r2SCAN+U predicts that NaFeF4 (sodium tetrafluoroferrate) (space group I41/a) has a formation energy from the elements of -2.73 eV atom⁻¹.
r2SCAN+rVV10 predicts that Ca2ZrI6 (space group P2/m) has a formation energy from the elements of -1.50 eV atom⁻¹.
DFT-PBE gives ZnMnFeF6 (space group C2/m) a formation energy from the elements of -2.17 eV atom⁻¹.
DFT-r2SCAN gives full-Heusler LuNi2Sn a formation energy from the elements of -0.48 eV atom⁻¹.
DFT-r2SCAN gives Ra2YNbO6 (space group Fm-3m) a formation energy from the elements of -3.33 eV atom⁻¹.
DFT-HSE06 predicts that LiTlO2 (space group I41/amd) has a formation energy from the elements of -1.07 eV atom⁻¹.
DFT-r2SCAN predicts that Sr3Tb2Si3O12 (space group Pnma) has a formation energy from the elements of -3.46 eV atom⁻¹.
PBE+U predicts that Rb3CrO(CO3)2 (space group Cmmm) has a formation energy from the elements of -1.97 eV atom⁻¹.
DFT-PBE gives Na2NiPdF6 (space group P21/c) a formation energy from the elements of -1.96 eV atom⁻¹.
DFT-r2SCAN predicts that HfRhP (space group Pnma) has a formation energy from the elements of -1.32 eV atom⁻¹.
DFT-r2SCAN predicts that V5Ge3 (space group I4/mcm) has a formation energy from the elements of -0.42 eV atom⁻¹. In the lab, it shows a formation enthalpy of -331.8 kJ/mol (tetragonal, 298 K).
DFT-r2SCAN predicts that Na2Sr(AsO4)F (space group I4/mcm) has a formation energy from the elements of -2.40 eV atom⁻¹.
DFT-r2SCAN predicts that SrY4Ge3 (space group P-6c2) has a formation energy from the elements of -0.84 eV atom⁻¹.
DFT-PBE predicts that SrCaPt (space group F-43m) has a formation energy from the elements of -0.69 eV atom⁻¹.
DFT-HSE06 predicts that NaCuNiF6 (space group R3) has a formation energy from the elements of -2.15 eV atom⁻¹.
DFT-r2SCAN predicts that Ta2O5 (tantalum pentoxide) (space group I-4m2) has a formation energy from the elements of -3.03 eV atom⁻¹. As measured, Ta2O5 (phase not stated) has a formation enthalpy of -2091.6 kJ/mol, or -3.0969 eV/atom (298 K).
DFT-r2SCAN gives ThNi2Si (space group Pmma) a formation energy from the elements of -0.64 eV atom⁻¹.
DFT-r2SCAN gives NaBa7Nd4Zn24 (space group Cm) a formation energy from the elements of -0.27 eV atom⁻¹.
DFT-r2SCAN gives HfMn3RuRh3 (space group R-3m) a formation energy from the elements of -0.54 eV atom⁻¹.
DFT-PBE predicts that La3Cu3Bi4 (space group I-43d) has a formation energy from the elements of -0.67 eV atom⁻¹.
DFT-HSE06 predicts that Rb2AgLaBr6 (space group Fm-3m) has a formation energy from the elements of -1.74 eV atom⁻¹.
r2SCAN+rVV10 gives Rb2Ce2ZnTe5 (space group Cmcm) a formation energy from the elements of -1.42 eV atom⁻¹.
r2SCAN+U gives KCoF4 (space group P21/m) a formation energy from the elements of -2.50 eV atom⁻¹.
r2SCAN+D3 gives gamma-copper(I) iodide (space group F-43m) a formation energy from the elements of -0.15 eV atom⁻¹. Measurements on it find a formation enthalpy of -16.9 kcal/mol (from solid iodine).